DFT results

Compound; Symmetry; Functional; Result
BaMnSbAs; Imm2, No. 44; r2SCAN+rVV10; "largest atomic moment 4.04 μB; magnetisation 0.00 T; lead of parallel spins over the best other order -396 meV per magnetic atom"
ordered MoSb0.25As0.75; Pm, No. 6; DFT (r2SCAN); volume 17.1 Å³ per atom